| Formula | Space group | Case | Functional | Remark | Surface energy σ [J/m^2] |
|---|---|---|---|---|---|
| AlGeTi6 | P-6m2, No. 187 | (30-31) surface | DFT (r2SCAN) | - | 2.06 |
| Rb2GeCl4 | Pnma | (110) surface | r²SCAN+rVV10 | - | 0.26 |
| CuSe (copper(II) selenide) | F-43m, No. 216 | (210) surface | DFT (r2SCAN) | - | 0.49 |
| Al2NbTi | Amm2, No. 38 | (106) surface | DFT (r2SCAN) | - | 2.07 |
| Ge11MoSe4Te8 | P3m1, No. 156 | (0001) surface | r²SCAN+rVV10 | - | 0.32 |
| Co3LiO6 | C2/m, No. 12 | (001) surface | DFT (r2SCAN) | may be polar | 0.49 |
| Cs4Se3Zn | P-1, No. 2 | (11-1) surface | r²SCAN+rVV10 | perhaps lowered by a distortion | 0.25 |
| HfTi2VO6 | R3 | (11-23) surface | DFT (r2SCAN) | - | 1.49 |
| Co3B (tricobalt boride) | I4/mcm, No. 140 | (001) surface | DFT (r2SCAN) | - | 2.39 |
| Ca4SiTe2 | Cc | (021) surface | DFT (r2SCAN) | - | 0.58 |
| AlCrO8Ta2 | Imm2, No. 44 | (100) surface | DFT (r2SCAN) | - | 1.12 |
| Li8Te12Th3Zr | C2, No. 5 | (22-1) surface | DFT (r2SCAN) | - | 0.35 |
| La3Cu3Sn2Se2 | I213 | (310) surface | DFT (r2SCAN) | may be polar | 0.83 |
| HfRu2Sc | Fm-3m, No. 225 | (331) surface | DFT (r2SCAN) | - | 2.54 |
| Bi2CuNd | P4/nmm, No. 129 | (101) surface | r²SCAN+rVV10 | - | 0.85 |
| PbHfO3 (lead hafnate) | R3c, No. 161 | (11-26) surface | DFT (r2SCAN) | - | 1.18 |